Computed values

crystal; case; functional; remark; Cr 2p3/2 binding energy (referenced to the vacuum level of the adsorbate-free surface, calibrated to one measured line) [eV]
silanol-terminated SiO2 (α-cristobalite, (101) face) with 4.9 single ≡Si–OH sites per nm²; "Cr atom (in C5CrO5; bonded to 5 C, and to O of the surface) of the adsorbed product of the step Cr(CO)6 → Cr(CO)5* + CO, coverage 0.61 per nm²"; r²SCAN ΔSCF on r²SCAN+rVV10 geometries; "its lab check passed, but had no case like this; its calibration, in a metal, may not carry over; the product may have lower forms; less sure for a transition metal in a compound"; 580.52